{"compound": "Lu on 6H-SiC(000-1)", "method": "r²SCAN with HSE06 band edges", "remark": "this method failed its lab check", "electron injection barrier [eV]": 1.14, "hole injection barrier [eV]": 1.77}
{"compound": "Re(0001) [P63/mmc] deposited on Lu2Sn2O7(110) [Fd-3m]", "method": "r²SCAN+rVV10 with HSE06 band edges", "remark": "this method failed a lab check: a barrier's change between two metals on one substrate", "electron injection barrier [eV]": 0.80, "hole injection barrier [eV]": 3.65}